[r²SCAN+rVV10] defect chalcopyrite Ga2ZnSe4, bismuth substitutional on zinc, substituted fraction x = 1/5: total spin magnetic moment of the cell = 1 μB, maximum local spin moment = 0.282 μB
[HISS] barium osmium bismuth oxide BaOsBiO6 [P312], neutral oxygen vacancy, cell size N_atoms = 27: total spin magnetic moment of the cell = 5 μB, maximum local spin moment = 1.620 μB
[r²SCAN] ScGaN2 [R-3m], neutral Ga vacancy, 28-atom cell (remark: doubtful: the moment doesn't fit the electron count, so bands are partly filled on this k-mesh): total spin magnetic moment of the cell = 1.607 μB, maximum local spin moment = 0.178 μB
[r²SCAN+rVV10] MoO3-II [P21/m], Co substituting for Mo, 1 in 8: total spin magnetic moment of the cell = 3 μB, maximum local spin moment = 1.012 μB
[r²SCAN+D3(BJ)-ATM] CsClF2 [C2/m], neutral interstitial chlorine, cell size N_atoms = 32: total spin magnetic moment of the cell = 1 μB, maximum local spin moment = 0.540 μB
[rVV10] Al2B5N7 [Cm], neutral nitrogen vacancy (site 1 of 4), cell size N_atoms = 70: total spin magnetic moment of the cell = 1 μB, maximum local spin moment = 0.120 μB
[PBEsol+U+SOC] CmO2 [Fm-3m], Ta substituting for Cm, 1 in 8: total spin magnetic moment of the cell = 40.7 μB, maximum local spin moment = 6.322 μB, maximum absolute m_orb over all atomic sites = 0.302 μB
[r²SCAN-L] scandium aluminum nitride ScAlN2 [P2/m], neutral scandium vacancy (site 1 of 2), cell size N_atoms = 24 (remark: doubtful: the moment doesn't fit the electron count, so bands are partly filled on this k-mesh): total spin magnetic moment of the cell = 2.37 μB, maximum local spin moment = 0.296 μB
[GGA-PBEsol] MgNi4O8 [R-3m], S substituting for O (3-fold site), 1 in 16 (remark: not the ground state): total spin magnetic moment of the cell = 3.911 μB, maximum local spin moment = 1.523 μB
[r²SCAN] Cu2ZnSiSe4 [Pmn21], Mn substituting for Si, 1 in 4: total spin magnetic moment of the cell = 3.074 μB, maximum local spin moment = 4.039 μB
[mTASK] indium aluminum phosphide InAl3P4 [R3m], neutral indium on the phosphorus site (site 1 of 4), cell size N_atoms = 32 (remark: doubtful): total spin magnetic moment of the cell = 0.222 μB, maximum local spin moment = 0.037 μB
[r²SCAN] GaSF, neutral gallium vacancy in a sheet, cell size N_atoms = 48: total spin magnetic moment of the cell = 3 μB, maximum local spin moment = 0.583 μB
[r²SCAN] Ag3AsO4 [P-1], nitrogen substitutional on oxygen (2-fold site), substituted fraction x = 1/16 (remark: doubtful): total spin magnetic moment of the cell = 1 μB
[vdW-DF-C09] barium bromide BaBr2 [P31m], neutral bromine vacancy (11-fold site), cell size N_atoms = 27 (remark: doubtful): total spin magnetic moment of the cell = 0.000 μB, maximum local spin moment = 0.000 μB
[GGA-PBEsol] In2AlP3 [P3m1], Cd substituting for In (site 3 of 4), 1 in 16 (remark: doubtful: the moment doesn't fit the electron count, so bands are partly filled on this k-mesh): total spin magnetic moment of the cell = 0.555 μB, maximum local spin moment = 0.066 μB
[r²SCAN+rVV10] lithium magnesium iron oxide LiMgFeO3 [C2], neutral iron vacancy, cell size N_atoms = 36: total spin magnetic moment of the cell = 2 μB, maximum local spin moment = 3.943 μB